Simulation summary

Within PBEsol, matlockite-type gadolinium oxychloride (-1.5% uniaxial strain parallel to [001]) is found to have a mean transverse strain of 0.460 %. 2H beta-gallium selenide (-0.5% uniaxial strain parallel to [0001]) was studied in HSE06+D3, where its mean transverse strain equals -0.018 %. ZrSn2PtS8 in P3m1 (+2% uniaxial strain along [1-100]) was studied in r2SCAN+rVV10, where its mean transverse strain equals -0.572 %. 1T-PdSe2 in P-3m1 (-2.4% uniaxial strain along [0001]) was studied in r²SCAN, where its mean transverse strain equals 0.433 %. V3Se in I-42m, No. 121 (+3% uniaxial strain parallel to [001]) was studied in r²SCAN, where its mean transverse strain equals -1.004 %. Within HSE06, Zn7HgSe7Te in P3m1 (-1% uniaxial strain along [0001]) is found to have a mean transverse strain of 0.254 %. Within r2SCAN+rVV10, NbW3Se5Te3 in P3m1, No. 156 (+1.5% uniaxial strain parallel to [0001]) is found to have a mean transverse strain of -0.073 %. Within r²SCAN, Al2Ga2N3As in P3m1, No. 156 (-3.6% uniaxial strain parallel to [0001]) is found to have a mean transverse strain of 1.030 %. In3Ga3PAs5 in R3, No. 146 (-1% uniaxial strain parallel to [0001]) was studied in r²SCAN, where its mean transverse strain equals 0.221 %. nickel oxide in R-3m, No. 166 (+0.75% uniaxial strain parallel to [1-100]) was studied in PBEsol, where its mean transverse strain equals -0.283 %. Within PBEsol, CrNi6Sb in P4/mmm, No. 123 (-0.8% uniaxial strain parallel to [110]) is found to have a mean transverse strain of 0.244 %. Within HSE06, CdZnGe2As4 in I-4, No. 82 (+0.8% uniaxial strain parallel to [001]) is found to have a mean transverse strain of -0.264 %. BaScB2O6 in R-3 (-1% uniaxial strain along [1-100]) was studied in r²SCAN, where its mean transverse strain equals 0.373 %. In3Te4 in R-3m, No. 166 (-3% uniaxial strain parallel to [0001]) was studied in r2SCAN+D3(BJ), where its mean transverse strain equals 0.592 %. Within HSE06, MgGa2HfO6 in R3 (+3% uniaxial strain along [0001]) is found to have a mean transverse strain of -0.618 %. BaCaAg2As2 in P-3m1, No. 164 (-1.5% uniaxial strain parallel to [11-20]) was studied in HSE06, where its mean transverse strain equals 0.458 %. C7H5P in Pc (+1% uniaxial strain along [010]) was studied in HSE06+D3 (remark: doubtful: the cell may not be fully relaxed), where its mean transverse strain equals -0.240 %. MnCo2InN in P4/mmm, No. 123 (-1.6% uniaxial strain parallel to [001]) was studied in PBEsol, where its mean transverse strain equals 0.292 %. PbMoF6 in P312, No. 149 (+3% uniaxial strain parallel to [0001]) was studied in HSE06, where its mean transverse strain equals -1.624 %. Nb2CrFe3 in P63/mmc, No. 194 (-1.2% uniaxial strain parallel to [0001]) was studied in PBEsol, where its mean transverse strain equals 0.365 %. Within r²SCAN, ZrHf4Co in P4/mmm, No. 123 (-1.2% uniaxial strain parallel to [001]) is found to have a mean transverse strain of 0.391 %. Within r²SCAN, Mo5Ge3 in I4/mcm, No. 140 (-1.5% uniaxial strain parallel to [110]) is found to have a mean transverse strain of 0.446 %. CdHg3S4 in R3m (+0.8% uniaxial strain along [1-100]) was studied in r²SCAN, where its mean transverse strain equals -0.301 %. Within r²SCAN, ZnGa3 in P4/mmm (+1.5% uniaxial strain along [110]) is found to have a mean transverse strain of -0.436 %. CrPt2Cd in P4/mmm, No. 123 (-2.4% uniaxial strain parallel to [110]) was studied in r²SCAN, where its mean transverse strain equals 0.863 %. Within PBEsol, V2GaS4 in I41/amd (+1% uniaxial strain along [110]) is found to have a mean transverse strain of -0.365 %. Sb2Se2Te in R-3m (-2% uniaxial strain along [0001]) was studied in HSE06+D3, where its mean transverse strain equals 0.324 %. InGa5B2P8 in R3m, No. 160 (+1.6% uniaxial strain parallel to [0001]) was studied in r²SCAN, where its mean transverse strain equals -0.308 %. Within r²SCAN, Ta2Mo2CN3 in P3m1, No. 156 (+1% uniaxial strain parallel to [0001]) is found to have a mean transverse strain of -0.239 %. Within HSE06, MgHg2ZnTe4 in P-4m2, No. 115 (+0.5% uniaxial strain parallel to [001]) is found to have a mean transverse strain of -0.189 %. Within r²SCAN, Nb2Mo5 in I4/mmm, No. 139 (+0.8% uniaxial strain parallel to [110]) is found to have a mean transverse strain of -0.267 %. Within r²SCAN, Pb3SnSe2Te2 in P4/mmm (+0.75% uniaxial strain along [110]) is found to have a mean transverse strain of -0.051 %.